| formula | system | method | Bader partial charge on the reacting W atom in the transition-state structure [e] | Bader partial charge on the reacting Mo atom in the transition-state structure [e] |
|---|---|---|---|---|
| bare tungsten(110) | reaction [C5H14NSi]* + Mo(NMe2)4 → NMe2* + [C5H14NSi]Mo(NMe2)3* (Mo(NMe2)4 = tetrakis(dimethylamido)molybdenum) at a full inhibitor layer of (dimethylamino)trimethylsilane (bound by SiMe3(NMe2) → SiC5H14N* + ½ H2; 2.0 per nm²), 1.48 nm² periodic slab model | r2SCAN+rVV10 | 0.27 | 1.76 |